Computed values

Q: What does r2SCAN give for rhombohedral Cu₉Mg₂Ca [R3̄m]?
A: The plasma frequency is 5.50 eV, the rms Fermi velocity is 7.22 ×10⁵ m/s, the resistivity times mean free path is 12.4 ×10⁻¹⁶ Ω m², the lowest plasma frequency is 4.79 eV, the highest plasma frequency is 6.71 eV and the resistivity times mean free path along best axis is 8.79 ×10⁻¹⁶ Ω m².

Q: What does r2SCAN give for tetragonal Bi₂Pd₇SbAs₂ [I4/mmm]?
A: The plasma frequency is 4.53 eV, the rms Fermi velocity is 6.00 ×10⁵ m/s, the resistivity times mean free path is 16.4 ×10⁻¹⁶ Ω m², the lowest plasma frequency is 1.77 eV, the highest plasma frequency is 5.41 eV and the resistivity times mean free path along best axis is 11.8 ×10⁻¹⁶ Ω m².

Task: estimate the r2SCAN+rVV10 result for monoclinic AlSi₂Te₆ [C2/c].
Answer: plasma frequency 1.54 eV, rms Fermi velocity 3.31 ×10⁵ m/s, resistivity times mean free path 71.8 ×10⁻¹⁶ Ω m², lowest plasma frequency 0.49 eV, highest plasma frequency 2.54 eV and resistivity times mean free path along best axis 27.2 ×10⁻¹⁶ Ω m²

Q: What does r2SCAN+rVV10 give for orthorhombic Ba₂GeSbSe₅ [Cmc2₁]?
A: The plasma frequency is 2.17 eV, the rms Fermi velocity is 8.79 ×10⁵ m/s, the resistivity times mean free path is 107 ×10⁻¹⁶ Ω m², the lowest plasma frequency is 0.13 eV, the highest plasma frequency is 3.75 eV and the resistivity times mean free path along best axis is 36.2 ×10⁻¹⁶ Ω m².

Task: estimate the r2SCAN result for orthorhombic GaMo₅Ta₆ [Immm].
Answer: plasma frequency 4.13 eV, rms Fermi velocity 4.38 ×10⁵ m/s, resistivity times mean free path 13.5 ×10⁻¹⁶ Ω m², lowest plasma frequency 3.86 eV, highest plasma frequency 4.29 eV and resistivity times mean free path along best axis 12.0 ×10⁻¹⁶ Ω m²

Task: estimate the r2SCAN result for hexagonal Cu₂LaCa [P6₃/mmc].
Answer: plasma frequency 3.56 eV, rms Fermi velocity 3.65 ×10⁵ m/s, resistivity times mean free path 15.3 ×10⁻¹⁶ Ω m², lowest plasma frequency 3.38 eV, highest plasma frequency 3.90 eV and resistivity times mean free path along best axis 14.2 ×10⁻¹⁶ Ω m²

Q: What does r2SCAN give for tetragonal InAg₂F₆ [P4₂/mnm]?
A: The plasma frequency is 1.03 eV, the rms Fermi velocity is 1.36 ×10⁵ m/s, the resistivity times mean free path is 66.1 ×10⁻¹⁶ Ω m², the lowest plasma frequency is 0.31 eV, the highest plasma frequency is 1.24 eV and the resistivity times mean free path along best axis is 45.6 ×10⁻¹⁶ Ω m².

Q: What does r2SCAN give for rhombohedral RhLi₄H₆ [R3̄c]?
A: The plasma frequency is 3.35 eV, the rms Fermi velocity is 4.39 ×10⁵ m/s, the resistivity times mean free path is 20.4 ×10⁻¹⁶ Ω m², the lowest plasma frequency is 3.34 eV, the highest plasma frequency is 3.38 eV and the resistivity times mean free path along best axis is 19.0 ×10⁻¹⁶ Ω m².

Q: What does r2SCAN give for Zr3SnS [Pnma]?
A: The plasma frequency is 2.11 eV, the rms Fermi velocity is 3.00 ×10⁵ m/s, the resistivity times mean free path is 35.5 ×10⁻¹⁶ Ω m², the lowest plasma frequency is 1.87 eV, the highest plasma frequency is 2.43 eV and the resistivity times mean free path along best axis is 26.1 ×10⁻¹⁶ Ω m².

Task: estimate the r2SCAN result for cubic PdNiMg₂ [Fm3̄m].
Answer: plasma frequency 6.48 eV, rms Fermi velocity 7.27 ×10⁵ m/s, resistivity times mean free path 9.72 ×10⁻¹⁶ Ω m² and spin polarisation of current 33 %

Task: estimate the r2SCAN result for tetragonal Au₄Mg₂Ca [I4/mmm].
Answer: plasma frequency 5.44 eV, rms Fermi velocity 8.76 ×10⁵ m/s, resistivity times mean free path 16.6 ×10⁻¹⁶ Ω m², lowest plasma frequency 5.14 eV, highest plasma frequency 5.59 eV and resistivity times mean free path along best axis 15.7 ×10⁻¹⁶ Ω m²

Task: estimate the r2SCAN result for triclinic IrNi₉Cr₂ [P1̄].
Answer: plasma frequency 2.36 eV, rms Fermi velocity 1.44 ×10⁵ m/s, resistivity times mean free path 14.5 ×10⁻¹⁶ Ω m², lowest plasma frequency 2.14 eV, highest plasma frequency 2.65 eV and resistivity times mean free path along best axis 12.3 ×10⁻¹⁶ Ω m²

Q: What does r2SCAN give for hexagonal GaTi₄MgN₂ [P6̄m2]?
A: The plasma frequency is 2.40 eV, the rms Fermi velocity is 2.40 ×10⁵ m/s, the resistivity times mean free path is 22.8 ×10⁻¹⁶ Ω m², the lowest plasma frequency is 1.58 eV, the highest plasma frequency is 2.72 eV and the resistivity times mean free path along best axis is 19.1 ×10⁻¹⁶ Ω m².

Task: estimate the r2SCAN+rVV10 result for EuSn2P2 [R-3m].
Answer: plasma frequency 1.27 eV, rms Fermi velocity 3.69 ×10⁵ m/s, resistivity times mean free path 123 ×10⁻¹⁶ Ω m², lowest plasma frequency 0.67 eV, highest plasma frequency 1.48 eV and resistivity times mean free path along best axis 92.9 ×10⁻¹⁶ Ω m²

Task: estimate the r2SCAN result for V6FeCo [I4/mmm].
Answer: plasma frequency 3.44 eV, rms Fermi velocity 3.16 ×10⁵ m/s, resistivity times mean free path 14.6 ×10⁻¹⁶ Ω m², lowest plasma frequency 2.92 eV, highest plasma frequency 3.68 eV and resistivity times mean free path along best axis 12.7 ×10⁻¹⁶ Ω m²

Task: estimate the r2SCAN result for tetragonal RuNiLaSi₂ [I4̄m2].
Answer: plasma frequency 4.05 eV, rms Fermi velocity 5.01 ×10⁵ m/s, resistivity times mean free path 15.4 ×10⁻¹⁶ Ω m², lowest plasma frequency 3.43 eV, highest plasma frequency 5.06 eV and resistivity times mean free path along best axis 10.5 ×10⁻¹⁶ Ω m²

Task: estimate the r2SCAN result for tetragonal NiBaGe₃ [I4mm].
Answer: plasma frequency 4.47 eV, rms Fermi velocity 6.74 ×10⁵ m/s, resistivity times mean free path 17.4 ×10⁻¹⁶ Ω m², lowest plasma frequency 3.76 eV, highest plasma frequency 4.79 eV and resistivity times mean free path along best axis 15.6 ×10⁻¹⁶ Ω m²

Q: What does r2SCAN give for MgNi6Si6 [P6/mmm]?
A: The plasma frequency is 4.02 eV, the rms Fermi velocity is 4.63 ×10⁵ m/s, the resistivity times mean free path is 15.0 ×10⁻¹⁶ Ω m², the lowest plasma frequency is 3.01 eV, the highest plasma frequency is 5.53 eV and the resistivity times mean free path along best axis is 8.37 ×10⁻¹⁶ Ω m².

Task: estimate the r2SCAN result for MoPd12Au3 [P4/mmm].
Answer: plasma frequency 3.28 eV, rms Fermi velocity 2.74 ×10⁵ m/s, resistivity times mean free path 15.5 ×10⁻¹⁶ Ω m², lowest plasma frequency 2.31 eV, highest plasma frequency 3.67 eV and resistivity times mean free path along best axis 13.0 ×10⁻¹⁶ Ω m²

Q: What does r2SCAN+rVV10 give for orthorhombic CuBa₂S₃ [Immm]?
A: The plasma frequency is 2.32 eV, the rms Fermi velocity is 7.01 ×10⁵ m/s, the resistivity times mean free path is 63.7 ×10⁻¹⁶ Ω m², the lowest plasma frequency is 0.26 eV, the highest plasma frequency is 4.00 eV and the resistivity times mean free path along best axis is 21.5 ×10⁻¹⁶ Ω m².

Task: estimate the r2SCAN result for tetragonal GaIr₃Y₂Si₄ [P4̄m2].
Answer: plasma frequency 4.47 eV, rms Fermi velocity 5.34 ×10⁵ m/s, resistivity times mean free path 13.9 ×10⁻¹⁶ Ω m², lowest plasma frequency 2.53 eV, highest plasma frequency 5.17 eV and resistivity times mean free path along best axis 10.6 ×10⁻¹⁶ Ω m²

Q: What does r2SCAN give for Sc4CoAl3 [P4/mmm]?
A: The plasma frequency is 3.28 eV, the rms Fermi velocity is 4.55 ×10⁵ m/s, the resistivity times mean free path is 22.9 ×10⁻¹⁶ Ω m², the lowest plasma frequency is 2.72 eV, the highest plasma frequency is 3.53 eV and the resistivity times mean free path along best axis is 20.2 ×10⁻¹⁶ Ω m².

Q: What does r2SCAN give for orthorhombic Cu₂Sc₃Y [Pmc2₁]?
A: The plasma frequency is 1.89 eV, the rms Fermi velocity is 1.80 ×10⁵ m/s, the resistivity times mean free path is 28.5 ×10⁻¹⁶ Ω m², the lowest plasma frequency is 1.35 eV, the highest plasma frequency is 2.41 eV and the resistivity times mean free path along best axis is 19.4 ×10⁻¹⁶ Ω m².

Q: What does r2SCAN give for TbCo2Ge2 [I4/mmm]?
A: The plasma frequency is 3.48 eV, the rms Fermi velocity is 3.85 ×10⁵ m/s, the resistivity times mean free path is 16.5 ×10⁻¹⁶ Ω m², the lowest plasma frequency is 3.13 eV, the highest plasma frequency is 4.09 eV and the resistivity times mean free path along best axis is 12.7 ×10⁻¹⁶ Ω m².